Ag4Al3 (space group R3), neutral Al-on-Ag antisite (site 1 of 2), 28-atom cell / r2SCAN meta-GGA / density of electronic states g(E) within roughly 0.4 eV on either side of the Fermi level: 0.309 states/eV per atom
A15 Ta3Au / HSE06 hybrid DFT / density of electronic states g(E) within roughly 0.4 eV on either side of the Fermi level: 0.894 states/eV per atom
RuSn2 (space group I4/mcm), Os substituting for Ru, 25% Os / DFT (PBEsol) / density of electronic states g(E) within roughly 0.4 eV on either side of the Fermi level: 0.656 states/eV per atom
CsV5Se8 (space group C2/m), Sb substituting for Se (site 4 of 4), 1 in 24 / r2SCAN meta-GGA / density of electronic states g(E) within roughly 0.4 eV on either side of the Fermi level: 0.428 states/eV per atom / spin polarization P close to the Fermi level: 91.95 % / total spin moment per cell: 29 Bohr magnetons / maximum spin magnetic moment on a single atom: 2.071 Bohr magnetons
Mg9In2Al (space group P4/mmm), neutral missing magnesium atom (site 1 of 4), calculated in a cell of 48 atoms / HSE06 hybrid DFT / density of electronic states g(E) within roughly 0.4 eV on either side of the Fermi level: 0.364 states/eV per atom
YMnSi (space group Pnma), neutral Y-on-Mn antisite, 24-atom cell / HSE12 / density of electronic states g(E) within roughly 0.4 eV on either side of the Fermi level: 0.371 states/eV per atom / spin polarization P close to the Fermi level: -0.35 % / total spin moment per cell: 6.593 Bohr magnetons / maximum spin magnetic moment on a single atom: 4.287 Bohr magnetons
MgTiPd (space group P4/nmm) / HSE06 hybrid DFT / density of electronic states g(E) within roughly 0.4 eV on either side of the Fermi level: 0.465 states/eV per atom
manganese dioxide (space group Pnnm), neutral fluorine interstitial, calculated in a cell of 24 atoms / DFT (PBEsol) / density of electronic states g(E) within roughly 0.4 eV on either side of the Fermi level: 0.290 states/eV per atom / spin polarization P close to the Fermi level: 15.83 % / total spin moment per cell: 0.901 Bohr magnetons / maximum spin magnetic moment on a single atom: 2.286 Bohr magnetons
HfPd2Si2 (space group I4/mmm), neutral antisite silicon on the palladium sublattice, calculated in a cell of 25 atoms / MS1 / density of electronic states g(E) within roughly 0.4 eV on either side of the Fermi level: 0.343 states/eV per atom
HfZr3STe7 (space group P3m1) / r2SCAN+D3(BJ) / density of electronic states g(E) within roughly 0.4 eV on either side of the Fermi level: 0.235 states/eV per atom
BaCu2P4 (space group Fddd) / r2SCAN meta-GGA / density of electronic states g(E) within roughly 0.4 eV on either side of the Fermi level: 0.146 states/eV per atom
TiMn4Sn (space group F-43m), neutral Sn-on-Ti antisite, 24-atom cell / r2SCAN meta-GGA (remark: doubtful) / density of electronic states g(E) within roughly 0.4 eV on either side of the Fermi level: 1.014 states/eV per atom / spin polarization P close to the Fermi level: 33.14 % / total spin moment per cell: 21.72 Bohr magnetons / maximum spin magnetic moment on a single atom: 1.670 Bohr magnetons
Ti8C5 (space group R-3m), substitutional germanium on the carbon site (site 3 of 3), 1 of 10 replaced / optB86b-vdW (remark: doubtful: the average over energy may be far from the value at the Fermi level itself, and can even change the other way) / density of electronic states g(E) within roughly 0.4 eV on either side of the Fermi level: 0.570 states/eV per atom
Y4MnGe8 (space group Pmm2), neutral Y vacancy (site 3 of 4), 26-atom cell / DFT (PBEsol) / density of electronic states g(E) within roughly 0.4 eV on either side of the Fermi level: 0.564 states/eV per atom / spin polarization P close to the Fermi level: -7.47 % / total spin moment per cell: 4.182 Bohr magnetons / maximum spin magnetic moment on a single atom: 1.893 Bohr magnetons
Sn3Ge2Se10 (space group P-3m1) / SCAN+rVV10 / density of electronic states g(E) within roughly 0.4 eV on either side of the Fermi level: 0.274 states/eV per atom
Sc4Pt2PdCu (space group R-3m), substitutional gallium on the platinum site, 1 of 8 replaced / r2SCAN meta-GGA / density of electronic states g(E) within roughly 0.4 eV on either side of the Fermi level: 0.582 states/eV per atom
D019 WIr3, substitutional ruthenium on the tungsten site, 1 of 6 replaced / r2SCAN+D3(BJ) / density of electronic states g(E) within roughly 0.4 eV on either side of the Fermi level: 0.661 states/eV per atom
W2B (space group I4/mcm), Fe substituting for W, 25% Fe / DFT (PBEsol) / density of electronic states g(E) within roughly 0.4 eV on either side of the Fermi level: 0.622 states/eV per atom / spin polarization P close to the Fermi level: -17.69 % / total spin moment per cell: 0.597 Bohr magnetons / maximum spin magnetic moment on a single atom: 0.635 Bohr magnetons
Mg2Rh5GaB2 (space group P4/mbm), substitutional tin on the gallium site, 1 of 4 replaced / HSE06 hybrid DFT / density of electronic states g(E) within roughly 0.4 eV on either side of the Fermi level: 0.204 states/eV per atom
TaMo2 (space group I4/mmm), neutral antisite tantalum on the molybdenum sublattice, calculated in a cell of 27 atoms / vdW-DF-cx / density of electronic states g(E) within roughly 0.4 eV on either side of the Fermi level: 0.508 states/eV per atom
Hf13Re2Te10 (space group C2/m), middle impurity pair / TM / density of electronic states g(E) within roughly 0.4 eV on either side of the Fermi level: 0.471 states/eV per atom
Ba2Pd3Ga4Sn (space group C222), substitutional potassium on the barium site, 1 of 6 replaced / DFT (PBEsol) / density of electronic states g(E) within roughly 0.4 eV on either side of the Fermi level: 0.498 states/eV per atom
NbWMo2Te8 (space group Pm), substitutional arsenic on the tellurium site (site 7 of 8), 1 of 32 replaced / r2SCAN+D3(BJ) / density of electronic states g(E) within roughly 0.4 eV on either side of the Fermi level: 0.329 states/eV per atom
CrPt5P (space group P4/mmm), substitutional antimony on the chromium site, 1 of 4 replaced / r2SCAN meta-GGA / density of electronic states g(E) within roughly 0.4 eV on either side of the Fermi level: 0.548 states/eV per atom / spin polarization P close to the Fermi level: 58.89 % / total spin moment per cell: 11.56 Bohr magnetons / maximum spin magnetic moment on a single atom: 3.557 Bohr magnetons
In3Al3N4As2 (space group Cm), neutral missing nitrogen atom (next to 3 Al), calculated in a cell of 36 atoms / DFT-LDA / density of electronic states g(E) within roughly 0.4 eV on either side of the Fermi level: 0.194 states/eV per atom
Fe2AlB2 (space group Cmmm), Zn substituting for Al, 10% Zn / HSE06 hybrid DFT / density of electronic states g(E) within roughly 0.4 eV on either side of the Fermi level: 0.184 states/eV per atom / spin polarization P close to the Fermi level: -11.81 % / total spin moment per cell: 31.21 Bohr magnetons / maximum spin magnetic moment on a single atom: 1.824 Bohr magnetons
Y2TaNbSi2 (space group P-4m2) / r2SCAN+D3(BJ)+SOC / density of electronic states g(E) within roughly 0.4 eV on either side of the Fermi level: 0.728 states/eV per atom
Sn3Ge4Si5 (space group P1) / rev-vdW-DF2 / density of electronic states g(E) within roughly 0.4 eV on either side of the Fermi level: 0.091 states/eV per atom
Nb2Ni2GeSi (space group P4mm), substitutional tantalum on the niobium site (next to 4 Ge, 4 Nb, 4 Ni and 1 Si), 1 of 8 replaced / BEEF-vdW / density of electronic states g(E) within roughly 0.4 eV on either side of the Fermi level: 0.716 states/eV per atom
NbMo3 (space group P4/mmm), neutral missing molybdenum atom (next to 8 Mo), calculated in a cell of 32 atoms / r2SCAN+SOC / density of electronic states g(E) within roughly 0.4 eV on either side of the Fermi level: 0.653 states/eV per atom
Sc4AgZn (space group P4/mmm), substitutional aluminum on the zinc site, 1 of 4 replaced / HISS / density of electronic states g(E) within roughly 0.4 eV on either side of the Fermi level: 0.893 states/eV per atom
Ni5O8 (space group R-3m) / DFT-LDA / density of electronic states g(E) within roughly 0.4 eV on either side of the Fermi level: 0.567 states/eV per atom / maximum spin magnetic moment on a single atom: 0.000 Bohr magnetons